Relaxed structures from a DFT study of ZrCp(NMe2)3 adsorbed on a free monolayer of MoS2, with one top S in 16 missing

They can include metastable forms and reference structures, such as a clean host or a free molecule. Learned potentials proposed many of the starting structures, and made any amorphous part.

A slab (C11H23Mo16N3S31Zr), relaxed in r2SCAN+rVV10 with the first atom held:
85
Lattice="12.6927 0 0 -6.3464 10.9922 0 0 0 27" pbc="T T F"
S 1.587 0.916 5.052
S 4.768 6.426 5.047
S 7.901 6.427 5.048
S 6.336 9.181 4.998
S 4.752 0.937 5.095
S 7.918 0.937 5.101
S 11.079 0.919 5.055
S -0.012 3.68 5.08
S 3.17 3.68 5.088
S 6.336 3.68 5.098
S 9.501 3.678 5.091
S -1.601 6.432 5.079
S 1.576 6.432 5.077
S -3.192 9.202 5.052
S -0.009 9.19 5.091
S 3.168 9.202 5.052
Mo -0.01 1.819 6.611
Mo 3.155 1.841 6.638
Mo 9.511 1.842 6.645
Mo -1.603 4.597 6.636
Mo 1.58 4.597 6.634
Mo 4.756 4.611 6.641
Mo 7.916 4.61 6.641
Mo -3.213 7.365 6.608
Mo -0.012 7.352 6.634
Mo 3.188 7.363 6.607
Mo 6.332 7.402 6.561
Mo -4.819 10.067 6.571
Mo -1.609 10.097 6.642
Mo 1.588 10.096 6.646
Mo 4.797 10.063 6.568
Mo 6.333 1.852 6.657
S 1.538 0.86 8.163
S 4.731 0.931 8.199
S 7.927 0.93 8.211
S 11.136 0.862 8.161
S -0.01 3.662 8.176
S 3.162 3.685 8.194
S 6.335 3.698 8.205
S 9.51 3.687 8.2
S -1.62 6.445 8.176
S 1.595 6.442 8.174
S 4.789 6.509 8.161
S 7.878 6.508 8.158
S -3.265 9.182 8.166
S -0.011 9.173 8.196
S 3.25 9.173 8.165
H 6.824 9.107 9.616
H -0.055 1.642 10.515
H 6.059 10.421 10.516
H -0.754 10.73 10.534
H 5.515 2.128 10.63
C 6.598 9.481 10.629
H -3.904 7.914 10.675
H 2.088 3.208 10.848
H 5.913 8.746 11.083
N -4.896 9.644 11.415
C 0.427 1.862 11.456
H -1.851 9.755 11.512
C -1.278 10.688 11.501
C 4.979 2.068 11.591
C 1.55 2.697 11.633
C -4.265 8.351 11.62
N 4.212 0.851 11.691
H 4.34 2.947 11.673
H 7.716 7.631 12.053
Zr 2.316 0.328 12.336
H -3.418 8.428 12.305
H -0.508 10.615 12.285
H 5.747 2.127 12.379
C 0.036 1.372 12.725
H 11.908 0.698 12.92
C 1.856 2.729 13.014
H 2.671 3.268 13.474
C 0.916 1.915 13.691
N -3.457 10.45 14.118
H -5.268 9.392 14.253
H 4.728 0.432 14.351
H 0.887 1.73 14.755
C -4.412 9.669 14.876
C -2.327 10.833 14.933
H -3.959 8.738 15.249
H -1.797 9.95 15.322
H 3.713 0.439 15.807
H -4.794 10.217 15.753

A slab (C11H23Mo16N3S31Zr), relaxed in r2SCAN+rVV10 with the first atom held:
85
Lattice="12.6927 0 0 -6.3464 10.9922 0 0 0 27" pbc="T T F"
S 1.587 0.916 5.052
S 4.766 6.423 5.044
S 7.902 6.418 5.04
S -3.195 9.198 5.045
S 3.165 9.199 5.048
S 6.329 9.178 4.993
S 4.748 0.934 5.1
S 7.915 0.935 5.098
S 11.077 0.916 5.053
S -0.013 3.675 5.077
S 3.168 3.673 5.088
S 6.333 3.676 5.097
S 9.498 3.674 5.088
S -1.598 6.426 5.072
S 1.576 6.428 5.073
S -0.015 9.187 5.087
Mo -0.014 1.816 6.61
Mo 3.153 1.837 6.645
Mo 9.509 1.838 6.643
Mo -1.604 4.592 6.632
Mo 1.578 4.594 6.631
Mo 4.753 4.607 6.639
Mo 7.914 4.606 6.641
Mo -0.013 7.348 6.63
Mo -3.212 7.358 6.599
Mo 3.187 7.361 6.602
Mo 6.342 7.397 6.553
Mo -4.823 10.058 6.563
Mo -1.615 10.091 6.64
Mo 1.583 10.094 6.64
Mo 4.79 10.064 6.567
Mo 6.333 1.848 6.657
S 1.527 0.854 8.162
S 4.737 0.923 8.204
S 7.928 0.925 8.207
S 11.133 0.861 8.162
S -0.013 3.658 8.174
S 3.157 3.687 8.193
S 6.332 3.695 8.206
S 9.509 3.684 8.196
S -1.618 6.439 8.168
S 1.594 6.441 8.17
S 4.793 6.508 8.153
S 7.883 6.508 8.155
S -3.28 9.168 8.157
S -0.014 9.17 8.193
S 3.239 9.173 8.159
H 5.983 9.021 9.615
H 3.016 2.036 10.513
H 6.22 10.523 10.507
C 5.938 9.474 10.619
H -1.756 9.793 10.62
H 6.575 6.874 10.685
H -3.042 7.44 10.745
H 4.884 9.437 10.937
H 0.618 1.772 11.114
H 4.225 1.043 11.338
C 3.282 1.57 11.474
C -2.03 9.266 11.523
C -2.703 8.027 11.587
N 6.806 8.793 11.551
C 6.467 7.393 11.652
N 2.246 0.678 11.927
H 5.423 7.256 11.973
C 0.985 1.387 12.079
H 3.445 2.394 12.188
H 7.106 6.882 12.375
H 0.208 0.734 12.494
Zr -4.337 9.736 12.569
H 1.085 2.242 12.764
C -1.782 9.703 12.849
C -2.887 7.705 12.953
H -1.291 10.621 13.133
H -3.371 6.82 13.34
C -2.31 8.739 13.732
H 6.313 8.299 14.41
N -5.15 9.996 14.465
H -2.293 8.784 14.811
H 2.349 0.707 14.873
C 6.71 9.021 15.127
C -4.626 10.97 15.392
H 5.85 9.499 15.622
H 0.912 0.531 15.894
H 7.257 8.465 15.906
H -4.017 10.505 16.186

A slab (C11H23Mo16N3S31Zr), relaxed in r2SCAN+rVV10 with the first atom held:
85
Lattice="12.6927 0 0 -6.3464 10.9922 0 0 0 27" pbc="T T F"
S 1.587 0.916 5.052
S 3.164 9.195 5.05
S 6.336 9.175 4.995
S 4.752 0.933 5.101
S 7.915 0.933 5.104
S 11.077 0.917 5.052
S -0.015 3.678 5.082
S 3.169 3.676 5.092
S 6.332 3.675 5.105
S 9.496 3.675 5.095
S -1.603 6.428 5.081
S 1.573 6.427 5.08
S 4.768 6.421 5.052
S 7.898 6.421 5.054
S -3.192 9.196 5.053
S -0.013 9.187 5.093
Mo -0.013 1.816 6.611
Mo 3.155 1.836 6.642
Mo 9.511 1.837 6.646
Mo -1.605 4.593 6.639
Mo 1.577 4.592 6.637
Mo 4.753 4.606 6.647
Mo 7.912 4.605 6.649
Mo -0.015 7.349 6.636
Mo -3.214 7.36 6.61
Mo 3.187 7.358 6.608
Mo 6.33 7.4 6.566
Mo -4.82 10.064 6.567
Mo -1.612 10.093 6.646
Mo 1.587 10.091 6.647
Mo 4.794 10.06 6.56
Mo 6.331 1.848 6.664
S 1.531 0.86 8.163
S 4.733 0.925 8.21
S 7.93 0.925 8.211
S 11.137 0.854 8.159
S -0.014 3.655 8.179
S 3.155 3.677 8.196
S 6.331 3.693 8.215
S 9.509 3.681 8.202
S -1.62 6.44 8.177
S 1.592 6.44 8.175
S 4.787 6.508 8.166
S 7.876 6.505 8.164
S -3.273 9.173 8.163
S -0.014 9.173 8.2
S 3.255 9.17 8.16
H 6.462 9.638 9.611
H 6.432 8.06 10.407
H 3.664 5.247 10.482
H 1.796 8.299 10.6
C 6.627 9.122 10.571
H -4.997 9.24 10.813
H 2.828 10.771 10.785
H 12.148 0.653 10.899
H 5.995 5.738 11.092
H 2.348 6.105 11.293
C 3.338 5.676 11.442
C 1.987 8.841 11.515
N 5.782 9.65 11.615
C 2.527 10.143 11.61
C 12.36 0.071 11.811
N 4.273 6.662 11.914
H 0.715 0.27 12.083
H 3.25 4.832 12.145
C 5.599 6.085 12.061
H 6.31 6.816 12.466
H 11.732 0.467 12.613
Zr 4.306 8.598 12.613
H 5.593 5.225 12.746
C 1.747 8.366 12.829
C 2.641 10.464 12.983
H 1.342 7.4 13.09
H 9.368 0.397 13.391
C 2.15 9.367 13.736
H 6.535 9.915 14.432
N 5.113 8.38 14.515
H 2.11 9.306 14.813
H 3.795 6.803 14.944
C 6.085 9.233 15.155
C 4.523 7.447 15.447
H 6.898 8.644 15.607
H 5.285 6.793 15.899
H 5.642 9.836 15.965
H 4.005 7.956 16.277

A slab (C11H23Mo16N3S31Zr), relaxed in r2SCAN+rVV10 with the first atom held:
85
Lattice="12.6927 0 0 -6.3464 10.9922 0 0 0 27" pbc="T T F"
S 1.587 0.916 5.052
S 6.332 9.175 5.008
S 4.751 0.93 5.098
S 7.921 0.928 5.103
S 11.078 0.911 5.057
S -0.016 3.68 5.082
S 3.167 3.678 5.089
S 6.336 3.675 5.099
S 9.498 3.673 5.096
S -1.602 6.428 5.084
S 1.574 6.431 5.083
S 4.768 6.424 5.056
S 7.896 6.422 5.055
S -3.194 9.197 5.054
S -0.013 9.186 5.098
S 3.168 9.197 5.061
Mo -0.015 1.818 6.611
Mo 3.157 1.84 6.64
Mo 9.513 1.834 6.649
Mo -1.606 4.594 6.641
Mo 1.577 4.594 6.638
Mo 4.753 4.602 6.644
Mo 7.912 4.605 6.648
Mo -0.015 7.349 6.641
Mo -3.217 7.359 6.611
Mo 3.186 7.36 6.614
Mo 6.333 7.397 6.575
Mo -4.819 10.066 6.57
Mo -1.614 10.092 6.649
Mo 4.796 10.065 6.578
Mo 6.336 1.845 6.655
Mo 1.586 10.091 6.652
S 1.534 0.87 8.158
S 4.738 0.93 8.204
S 7.929 0.926 8.213
S 11.141 0.86 8.171
S -0.014 3.658 8.179
S 3.158 3.68 8.198
S 6.332 3.685 8.206
S 9.507 3.679 8.202
S -1.622 6.441 8.181
S 1.592 6.439 8.18
S 4.784 6.494 8.164
S 7.878 6.506 8.169
S -3.276 9.168 8.166
S -0.017 9.172 8.206
S 3.247 9.171 8.172
H -5.688 10.018 9.966
H 6.736 5.239 10.5
H 9.202 5.434 10.48
H 5.495 7.878 10.484
H -1.927 10.262 10.543
H -3.57 10.877 10.765
C 6.56 9.779 10.92
C 5.761 8.648 11.192
C -2.7 10.488 11.295
C 9.162 5.751 11.535
C 6.802 5.482 11.575
H -2.693 6.434 11.697
N 7.896 6.379 11.849
H 4.053 0.303 11.926
H 5.846 5.91 11.88
H -1.102 8.44 11.936
H 6.927 4.525 12.103
H 9.331 4.851 12.146
N -3.029 9.318 12.07
C -6.003 10.524 12.117
H 0.903 0.448 12.239
Zr -4.781 8.322 12.571
C 5.402 8.685 12.559
C -1.823 8.79 12.691
H 4.805 7.953 13.084
C 5.974 9.848 13.131
H -1.315 9.56 13.293
H -2.053 7.954 13.357
H 5.885 10.156 14.162
H 7.621 5.933 14.645
N -4.48 7.937 14.579
H -3.863 9.924 14.876
C 7.858 6.753 15.325
C -4.132 9.035 15.455
H 8.686 6.426 15.974
H 6.988 6.919 15.98
H -3.268 8.784 16.09
H -4.958 9.31 16.13

A slab (C11H23Mo16N3S31Zr), relaxed in r2SCAN+rVV10 with the first atom held:
85
Lattice="12.6927 0 0 -6.3464 10.9922 0 0 0 27" pbc="T T F"
S 1.587 0.916 5.052
S 6.333 9.17 5.004
S 4.748 0.93 5.106
S 7.912 0.929 5.102
S 11.077 0.906 5.056
S -0.016 3.672 5.08
S 3.166 3.668 5.093
S 6.334 3.671 5.106
S 9.492 3.669 5.095
S -1.606 6.425 5.082
S 1.572 6.423 5.08
S 4.769 6.418 5.055
S 7.895 6.418 5.061
S -3.191 9.191 5.053
S -0.019 9.18 5.092
S 3.166 9.191 5.054
Mo -0.016 1.811 6.612
Mo 3.151 1.833 6.648
Mo 9.51 1.827 6.645
Mo -1.605 4.588 6.636
Mo 1.575 4.588 6.637
Mo 4.751 4.598 6.645
Mo -0.017 7.344 6.637
Mo -3.218 7.356 6.614
Mo 3.184 7.353 6.61
Mo 6.331 7.396 6.576
Mo -4.817 10.063 6.563
Mo -1.614 10.087 6.648
Mo 1.579 10.086 6.643
Mo 4.794 10.056 6.574
Mo 6.332 1.844 6.665
Mo 7.91 4.603 6.654
S 1.524 0.852 8.165
S 4.733 0.921 8.214
S 7.928 0.917 8.211
S 11.138 0.851 8.168
S -0.016 3.652 8.177
S 3.153 3.677 8.201
S 6.328 3.689 8.216
S 9.514 3.67 8.191
S -1.623 6.434 8.179
S 1.59 6.434 8.178
S 4.787 6.491 8.157
S 7.874 6.504 8.178
S -3.277 9.17 8.164
S -0.016 9.166 8.201
S 3.233 9.169 8.159
H 5.722 8.808 9.794
H 8.032 2.929 10.548
H 9.282 5.062 10.52
H 3.573 6.003 10.661
H -4.612 8.757 10.732
H 4.425 8.087 10.758
C 5.374 8.616 10.825
H 4.674 3.589 10.966
H 5.186 9.605 11.275
C 7.703 3.171 11.57
C 8.944 5.203 11.556
C 3.883 5.566 11.598
N 6.346 7.868 11.582
H 6.73 2.708 11.724
H 8.922 6.281 11.742
C 7.569 8.643 11.702
C 4.455 4.288 11.76
N 7.646 4.596 11.788
H -5.338 9.657 12.072
H 9.715 4.774 12.215
H 8.423 2.692 12.252
H -4.428 8.18 12.404
Zr 6.28 5.973 12.493
C 3.782 6.169 12.875
C 4.706 4.093 13.139
H 3.391 7.155 13.082
H 5.156 3.219 13.588
C 4.283 5.253 13.831
N 7.233 6.438 14.265
H 8.451 4.745 14.441
H 6.101 8.199 14.445
H 4.346 5.416 14.896
C 8.108 5.59 15.04
C 6.764 7.566 15.042
H 8.993 6.143 15.391
H 7.602 8.194 15.381
H 7.607 5.19 15.937
H 6.213 7.25 15.943
